MgAg$_3$Zn$_3$, (0001) thin film, thickness t ≈ 9 Å (ordered-cell indices) by r²SCAN => work function 4.48 eV
CaPd$_4$Sn$_2$(101) (I4/mcm), slab thickness = 5.8 Å by LDA (remark: doubtful) => work function 4.19 eV
TaMo$_2$CN$_2$(11$\bar{2}$0) (P$\bar{6}$m2), slab thickness = 8.7 Å by GGA-PBEsol => work function 4.49 eV
Nb$_3$Se$_4$(0001) (P6$_3$/m), slab thickness = 8.6 Å by GGA-PBEsol => work function 4.35 eV
YCuSi(11$\bar{2}$0) (P6$_3$/mmc), slab thickness = 10.2 Å by TASK => work function 3.47 eV
Ti$_2$PSe$_2$ (R$\bar{3}$m), 2D form, 1 ML by r2SCAN+rVV10 => work function 5.44 eV
CrIrNi(010) (P2$_1$/m), slab thickness = 8.3 Å by TM => work function 5.26 eV
Mg4Pt3 (R-3m), (0001) surface, 21.2 Å film by GGA-PBEsol => work function 3.33 eV
Ti$_5$CN$_4$(110) (I4/mmm), slab thickness = 8.4 Å by HSE => work function 2.82 eV
Zr$_3$W$_3$N$_4$(100) (C2), slab thickness = 15.7 Å by GGA-PBEsol => work function 3.40 eV
Pu (Fddd), (010) surface, 9.7 Å film by r²SCAN => work function 3.21 eV
ReGaSi(110) (P4/nmm), slab thickness = 4.5 Å by r2SCAN+rVV10 => work function 4.51 eV
Au$_2$Zn$_3$(11$\bar{2}$0) (P$\bar{3}$m1), slab thickness = 8.6 Å by r²SCAN => work function 4.59 eV
HfNi$_8$(110) (I4/mmm), slab thickness = 10.7 Å by GGA-PBEsol => work function 4.89 eV
FrAgF$_5$(100) (C2/m), slab thickness = 4.4 Å by r²SCAN => work function 8.42 eV
Ti5Ir6Zn (Immm), (001) surface, 6.2 Å film by GGA-PBEsol => work function 4.77 eV